{"compound": "FeSi2O5", "space_group": "Cccm, orthorhombic", "method": "PBEsol+U, of the electrons alone, at long wavelengths", "birefringence": 0.090, "refr. index": 1.626}
{"compound": "GdB3O6", "space_group": "R-3c", "method": "HSE06, on the structure from r2SCAN, of the electrons alone, at long wavelengths", "birefringence": 0.130, "refr. index": 1.616}